DFT results

compound & system & functional & remark & result \\
\hline
β-Si3N4(0001) (NH2: 6.0 nm⁻², NH: 6.0 nm⁻²) & band of the N-H stretch of NH bonded to Mo and N (mixed with the antisymmetric N-H stretch of hydrogen-bonded NH2 bonded to N; one mode per cell) at the reacting site after the step N-MoF5* + N2H4 → N-MoF4(NHNH2)* + HF (earlier: MoF6 binds at N-H and loses F as HF; one surface proton had also moved), supercell cross-section 1.5 nm² & r2SCAN+rVV10 & such values missed their lab check in r2SCAN+rVV10; the product may have lower forms & harmonic wavenumber 3500 cm⁻¹; harmonic wavenumber after deuteration (H → D) 2566 cm⁻¹ \\
the reaction SiIN(CH3)2* → N(CH3)2* + SiI* on Si-terminated C49-TiSi2(021) (axes a < c < b) & - & harmonic transition-state theory on r2SCAN+rVV10//rev-vdW-DF2 & the same calculation in rev-vdW-DF2 missed its lab check on barriers & log10 of the rate constant of the forward reaction in s⁻¹ at 200 °C 10.1; log10 of the rate constant of the forward reaction in s⁻¹ at 300 °C 10.7; log10 of the rate constant of the forward reaction in s⁻¹ at 400 °C 11.1; log10(k_rev/s⁻¹) at 300 °C, per site at unit coverages 6.5 \\
reaction BCl2(PH3)(g) + e⁻ → BCl2⁻(g) + PH3⁺(g) + e⁻ & - & PBE0-D3(BJ)//ωB97X-D3(BJ) & not checked against measurements & thermochemical threshold at 0 K 9.58 eV \\
amorphous In-Ga-Zn oxide (In:Ga:Zn = 1:2:1) & Ga atom (bonded to 5 O; 3.67 Å from the defect) at an O vacancy holding two H (charge 0; as two H on metals; the missing O was bonded to 3 In; nearest metals In at 2.1 Å, In at 2.1 Å, In at 2.1 Å, Ga at 3.2 Å and Zn at 3.7 Å) & r2SCAN meta-GGA & such values missed their lab check; a learned potential made the glass & C_Q(⁷¹Ga) -11.2 MHz; η (EFG) 0.73 \\
third transition state in the aqueous cleavage of the Si-N bond of Si(OSi(OH)3)(OH)2-NHSiH3 (a cluster model of nitride with silica on it) by OH⁻ & 3 further explicit waters, etchant at 1 mol/L, associative path; at this point: Si-N breaks & B3LYP-D4/C-PCM & - & silicon–nitrogen separation along the bond to the leaving group 2.351 angstrom; magnitude of the imaginary vibrational frequency 148 cm⁻¹ \\
gaseous IrI4 & name: iridium tetraiodide & ωB97M-V//ωB97X-D3(BJ) & not checked against measurements; probably a little low, as the bonds to iodine come out too short & EA_vert 3.54 eV \\
Ir(111) slab with a p(2×2) array of O adatoms in threefold fcc positions (¼ monolayer) & Zr atom (bonded to 4 Cl, and to O and Ir of the surface) of intact adsorbed ZrCl4, coverage 0.98 × 10¹⁴ cm⁻² & r2SCAN+rVV10 & - & shortest Zr–Cl bond 2.33 angstrom; length of the longest zirconium–chlorine bond 2.57 angstrom; r(Zr_ads–O_surf) 2.16 angstrom; r(Zr_ads–Ir_surf) 2.80 angstrom; height z (z = 0 at the top heavy atom of the adsorbate-free surface) 1.6 angstrom \\
the reaction Mo(CH3C(O)CC(CH3)O)(acac)* → Mo(acac)* + CH3C(O)CC(CH3)O* on Mo(110) & acac: acetylacetonate & RPBE//rev-vdW-DF2 & this method puts whole depositions too far uphill & ΔEr (each adsorbed species calculated separately) -0.14 eV \\
(010) surface of fluorinated β-Ga2O3, 11.6 F atoms/nm² & ligand transfer F* + SiHCl(CH3)2 → H* + SiFCl(CH3)2, which hands H to a top Ga atom (originally bonded to 3 F and 2 O), 1.37 nm^2 surface supercell & r2SCAN+rVV10 & the surface is metastable, as it has a lower form & zero-point vibrational energy correction to the barrier from the adsorbed state -0.01 eV; zero-point vibrational energy correction to the TS energy, with separated reactants as the zero of energy -0.01 eV; zero-point correction to the adsorption energy before reaction 0 eV; ZPE correction to the reaction energy (separated reactants → separated products) -0.01 eV \\
m-HfO2 & hafnium self-interstitial, charge +1, spin 1/2, about C1 symmetry, nucleus: O with 5 Hf at 2.15 to 2.47 Å and 1 O at 2.43 Å, 2.47 Å from the atom with the most spin & HSE06 hybrid DFT & - & smallest-magnitude principal value of the ¹⁷O hyperfine tensor -12.5 MHz; ¹⁷O HFC principal value Aii (second largest in magnitude) -13.6 MHz; ¹⁷O principal hyperfine coupling constant (largest in magnitude) -16.7 MHz; core-polarisation term of the isotropic ¹⁷O HFCC 0.15 MHz \\
the gas-phase reaction W(OEt)5 → W(OEt)4 + OEt & - & ωB97M(2)//PBE0-D3(BJ) & not checked against measurements & BDE at 298 K 319.2 kJ/mol \\
ionization equilibrium [Au(NH3)(H2O)]⁺ ⇌ H⁺ + [Au(NH3)(OH)] in aqueous media & - & r2SCAN-D4/SMD//B3LYP-D4 with no outer waters and a literature proton hydration energy & the same calculation in ωB97M-V/SMD missed its lab check; the method's mean absolute error on like measurements is 4.0 log units & pK_a at 25 °C 3.2 \\